the aqueous equilibrium [NbOCl(OH)3(H2O)]⁻ ⇌ [NbOCl(OH)4]²⁻ + H⁺; ωB97M-V/SMD//B3LYP-D4 with no outer waters and a literature proton hydration energy (remark: this method missed its lab check; the method's mean absolute error on like measurements is 4.1 log units); pKa at 25 °C: 8.5; standard Gibbs energy of reaction at 25 °C: 48.4 kJ/mol
the gas-phase dissociative ionization e⁻ + SiHBrI2 → SiHBrI⁺ + I + 2 e⁻; ωB97M-V//ωB97X-D3(BJ) (remark: not checked against measurements); thermochemical threshold energy at 0 K: 10.42 eV
orthorhombic PdSi; r2SCAN meta-GGA (remark: not checked against measurements); share of the Fermi surface area (open sheets): 49 %; share of the Fermi surface area (closed electron pockets): 51 %
gas-phase ion-pair formation e⁻ + BMe2I → BMe2⁺ + I⁻ + e⁻; r²SCAN-D4//ωB97X-D3(BJ) (remark: not checked against measurements); thermochemical threshold energy at 0 K: 6.69 eV
fluorinated β-Ga2O3(010), with 11.6 F per nm², reaction Ga* + 3 F* + PMe3(g) → Ga vacancy + GaF3(PMe3)(g) at a top Ga atom (originally bonded to 3 F and 2 O), 1.37 nm² cell; rev-vdW-DF2//r²SCAN+rVV10 (remark: not checked against measurements; the surface is metastable, as it has a lower form); overall reaction energy per atom removed: 2.34 eV
amorphous In-Zn oxide (In:Zn = 1:5), Zn atom (bonded to 4 O; 3.64 Å from the defect) at an O vacancy holding one H (charge +1; as H on metal; the missing O was bonded to 1 In and 4 Zn; nearest metals Zn at 1.8 Å, Zn at 2.2 Å, In at 2.2 Å, Zn at 2.6 Å and Zn at 2.7 Å); r2SCAN meta-GGA (remark: not checked against measurements; a learned potential made the glass; without the cell's charged background, about 0.2 eV higher per unit of positive charge; with the core hole its sign may differ); initial-state Zn 1s binding-energy shift (relative to its element's mean in the defect-free film): 0.08 eV; initial-state Zn 1s binding-energy shift (relative to the same atom without the defect): 0.00 eV
single gas-phase pair of neutral Si and Mo atoms, for the lowest state found, signed by the polarity of the molybdenum end; scalar-relativistic r²SCAN; dipole moment (0.2 Å apart): -0.05 D; dipole moment (0.25 Å apart): -0.91 D; dipole moment (0.3 Å apart): -1.58 D; dipole moment (0.35 Å apart): -2.00 D; dipole moment (0.4 Å apart): -5.44 D; dipole moment (0.45 Å apart): 3.29 D
shandite (Ni3Pb2S2), structure optimized with r2SCAN; PBEsol + Boltzmann transport with a constant mean free path (remark: the same calculation in r2SCAN missed its lab check); ordinary weak-field Hall coefficient at 295 K (negative if electron-like) (field along a): -5.20 ×10⁻¹⁰ m³/C; ordinary weak-field Hall coefficient at 295 K (negative if electron-like) (field along c): -3.13 ×10⁻¹⁰ m³/C; ordinary weak-field Hall coefficient at 295 K (negative if electron-like) (averaged over directions): -4.51 ×10⁻¹⁰ m³/C
amorphous InGaZnO4 quenched at 270 K/ps, In atom (bonded to 5 O; 2.65 Å from the defect) at interstitial H (charge +1; as a hydroxyl; nearest metals In at 2.4 Å, In at 2.6 Å, Zn at 2.8 Å, Zn at 2.8 Å and Ga at 2.8 Å); r2SCAN meta-GGA (remark: such values missed their lab check, which had only other elements; a learned potential made the glass; the sign means little, as η is near 1); quadrupole coupling C_Q of ¹¹⁵In: -252 MHz; field-gradient asymmetry η: 0.95
zircon-type HfO4Si, Si_Hf defect, energetically preferred configuration in each charge state; HSE06 hybrid DFT (remark: not checked against measurements); transition level above valence band (-1/-2): 5.37 eV; pressure coefficient of the transition level's height above the valence band (-1/-2): 49 meV/GPa; pressure coefficient of the transition level's depth below the conduction band (-1/-2): -25 meV/GPa
NH3(ads) on C2H5-precovered Ru(10-15) with a C2H5 areal density of 5.9 × 10^14 cm⁻², surface cell area 1.35 nm²; optB88-vdW//rev-vdW-DF2 (remark: the same calculation in rev-vdW-DF2 missed its lab check on clean surfaces; the layer has a lower arrangement that the search missed; the search may have missed a lower arrangement of the layer); adsorption energy (negative if bound): -0.79 eV; change in adsorption energy from the clean surface (positive if weaker): 0.54 eV
4H-CSi, Fe_i diffusion, path: the lowest for long-range travel within one plane, charge 0; HSE06 hybrid DFT (remark: not checked against measurements); migration barrier: 2.04 eV
gas-phase reaction VCl3(OEt) → VCl3 + OEt; a collision-limit estimate on CCSD(T)//PBE0-D3(BJ) (remark: not checked against measurements; the program warned about an electronic state); log10 of an upper bound on the high-pressure rate constant in s⁻¹ (200 °C): -19.5; log10 of an upper bound on the high-pressure rate constant in s⁻¹ (300 °C): -12.7; log10 of an upper bound on the high-pressure rate constant in s⁻¹ (400 °C): -7.9
the gas-phase protolysis Ir(acac)(cod) + HI → Ir(cod)I + Hacac, Hacac: acetylacetone (enol), acac: acetylacetonate, cod: 1,5-cyclooctadiene; PW6B95-D3(BJ)//ωB97X-D3(BJ) (remark: the same calculation in ωB97M-V missed its lab check on activation energies; the saddle lies below the separated products); activation enthalpy at 298 K (from separated reactants, singlet path): 23.6 kJ/mol
aqueous conversion of [MoOF2(OH)2]⁻ (distorted trigonal bipyramidal, doublet) to [MoOF2(OH)2(H2O)]⁻ (octahedral, doublet), mass-balanced with liquid-phase water; r²SCAN-D4/SMD//B3LYP-D4 with no outer waters (remark: not checked against measurements); standard Gibbs energy change at 25 °C: 8.5 kJ/mol
La,Ge-codoped m-Hf0.5Zr0.5O2 (P21/c), 6.25% La and 3.12% Ge per cation site, compensating V_O on 1.56% of O sites, relaxed lattice parameters and positions (zero stress), one Zr15Hf14La2GeO63 SQS, no configurational averaging; HSE06 hybrid DFT; mean static permittivity (at fixed strain): 19.5; lowest principal static permittivity (at fixed strain): 16.7; middle principal static permittivity (at fixed strain): 20.3; highest principal static permittivity (at fixed strain): 21.6
non-crystalline In–Ga–Zn oxide with [In]:[Ga]:[Zn] = 2:1:3, O atom (neighbours Zn at 1.88 Å (which has 4 O), Zn at 1.93 Å (3 O), In at 2.13 Å (6 O); 2.49 Å from the defect) at interstitial H (charge 0; as H on metal; nearest metals Zn at 1.6 Å, Zn at 1.7 Å, Zn at 1.9 Å, Zn at 3.2 Å and Zn at 3.2 Å); HSE06 on r²SCAN geometries (remark: a learned potential made the glass; the structure isn't a minimum in HSE06; this form is never the stable one in HSE06); isotropic ¹⁷O hyperfine coupling: -25.0 MHz; principal ¹⁷O hyperfine value (smallest in size): -7.8 MHz; principal ¹⁷O hyperfine value (middle in size): -8.1 MHz; principal ¹⁷O hyperfine value (largest in size): -59.2 MHz
gaseous iPr-fmd, name: the neutral radical of the N,N'-diisopropylformamidinato ligand; binary-encounter-Bethe (BEB) theory on Hartree-Fock orbitals with an ωB97M-V threshold; peak total electron-impact ionization cross section: 20.8 Å²
SiO2 in a low-density amorphous state, one He atom; r²SCAN+rVV10 (remark: not checked against measurements; the glass is a bond-switching model; in some cells what the saddle joins is unconfirmed, or the top is approximate, as no saddle converged); barrier to permeation (highest point of the easiest path through the glass, relative to the free gas, median over 5 cells): -0.01 eV; barrier to permeation with zero-point energy (highest point of the easiest path through the glass, relative to the free gas, median over 5 cells): 0.00 eV; barrier to diffusion (highest point of the easiest path through the glass, relative to the lowest site, median over 5 cells): 0.03 eV; barrier to diffusion with zero-point energy (highest point of the easiest path through the glass, relative to the lowest site, median over 5 cells): 0.03 eV
reactant complex of the gas-phase oxidative addition Ru(dmbd)(CO)2 + SiH2Cl2 → Ru(SiH2Cl)(dmbd)Cl(CO)2, singlet; dmbd: 2,3-dimethylbutadiene; PBE0-D3(BJ)//ωB97X-D3(BJ) (remark: not checked against measurements); enthalpy at 298 K relative to the separated reactants: -131.0 kJ/mol
clean copper (111) surface, reaction [C2H3O2]* + Hf(NMe2)4 → NMe2* + [C2H3O2]Hf(NMe2)3* (Hf(NMe2)4 = tetrakis(dimethylamido)hafnium) at a full inhibitor layer of acetic acid (bound by AcOH → C2H3O2* + ½ H2; 6.7 per nm²), less one molecule per cell,, surface cell area 1.48 nm², p = 10 Pa; transition-state theory on r²SCAN+rVV10 (remark: not checked against measurements; from a constrained structure, not a true saddle; the product can fall back, so it assumes a further step that takes 1 s; the top may be a constrained point on the way into the layer; with estimated vibrations); log10 of the net rate per site in s⁻¹, ignoring competing reactions (150 °C): -7.2; log10 of the net rate per site in s⁻¹, ignoring competing reactions (250 °C): -9.4; log10 of the net rate per site in s⁻¹, ignoring competing reactions (350 °C): -10.8
bare wurtzite ZnO(10-10), reaction HfCl3* → HfCl2* + Cl* (further dissociation; following HfCl4 → HfCl3* + Cl*; the grafted Hf is bonded to three O of the surface), 1.34 nm² cell; r²SCAN+rVV10 (remark: not checked against measurements); activation barrier: 0.05 eV; reverse barrier: 0.47 eV
surface reaction IrCl3(ads) + H(ads) → IrCl2(ads) + HCl(ads) on Si-terminated IrSi(011) (lattice parameters b < a < c); harmonic transition-state theory on RPBE//rev-vdW-DF2 (remark: a bond is so stretched that an adsorbate may be little more than its pieces; a lower path, on which other bonds change too, may exist); log10 of the forward rate constant in s⁻¹ (200 °C, per site at unit coverages): 4.8; log10 of the forward rate constant in s⁻¹ (300 °C, per site at unit coverages): 6.4; log10 of the forward rate constant in s⁻¹ (400 °C, per site at unit coverages): 7.4
dissociative electron capture by gaseous VOBr2 to give VOBr⁻ and atomic bromine; r²SCAN-D4//ωB97X-D3(BJ) (remark: not checked against measurements); thermochemical threshold energy at 0 K: 1.88 eV